ZnF<sub>2</sub>(101) [P4<sub>2</sub>/mnm]/MnF<sub>2</sub>(101) [P4<sub>2</sub>/mnm] / r²SCAN+rVV10 / work of separation W<sub>sep</sub>: 1.56 J/m2 / shortest distance across the interface: 2.01 Å / interfacial dipole: 0.225 eV